First-principles data

Crystal; Space group; Method; Remark; Polycrystalline shear wave velocity [km s⁻¹]; θD from elastic constants [K]
Zr₃HfLa₄O₁₄; #166; MACE-MPA-0 (machine-learned potential); -; 3.604; 489.8
Ni₃CoTa₈; #89; PET-OMat-S (machine-learned potential); -; 2.192; 293.4
SnSi₃Ge₄; #215; GFN1-xTB (tight binding); -; 2.736; 315.6
Au₃AgCs₄O₄; #42; SevenNet-l3i5 (machine-learned potential); -; 1.151; 125.8
Hg₅Zn₄S₃Te₆; #1; Stillinger-Weber (force field); -; 1.723; 189.4
Au₂Pt₃Ag; #5; PET-OMat-S (machine-learned potential); -; 1.425; 188.2
SnMg₂SiO₆; #146; DFT-PBE; -; 4.383; 666.7
CdMgZn2Se4; P-42m; PET-OMat-S (machine-learned potential); -; 2.139; 240.6
Al₃In₂Sb₅; #44; PET-MAD-S 1.6 (machine-learned potential); -; 2.231; 234.3
Y3LuO3S3; Pm; MACE-MPA-0 (machine-learned potential); -; 2.174; 269.6
Cd₄ZnMg₃S₈; #6; PET-OMAD-S+D3(BJ) (machine-learned potential); -; 2.070; 246.4
Ag2Al2SeS3; C2; MACE-MPA-0 (machine-learned potential); -; 2.043; 242.0
IrCoMn₂Si₂; #26; PET-OMat-S (machine-learned potential); -; 2.868; 405.5
RhCo2Ni2; Immm; MACE-MPA-0 (machine-learned potential); -; 3.283; 478.9
SnGeSi₂O₈; #1; rigid-ion Morse (force field); -; 2.737; 348.0
WMoTa₂Ti₄Si₈; #38; PET-MAD-S 1.6 (machine-learned potential); -; 3.119; 422.9
PtPd₃Se₄S₄; #2; MACE-MPA-0 (machine-learned potential); doubtful: it relaxed to a cell whose proportions differ from the given one's by over 8%; 1.806; 208.0
W₂TaTi; #35; DFT-PBE; -; 2.173; 284.5
Zn₂Cd₂SeS₃; #42; PET-OMat-S (machine-learned potential); -; 2.261; 261.7
Sn₄S₆TeSe; #160; DFT-PBEsol; -; 2.172; 246.3
Ti₄CN₃; #221; r2SCAN+rVV10; -; 6.461; 1000
FeTeS; #31; DFT-r2SCAN; -; 3.680; 467.1
B₄AlAs₅; #44; PET-OMAD-S (machine-learned potential); -; 4.101; 544.7
Zr2GeSi3O12; P2; DFT-PBEsol; -; 2.813; 376.8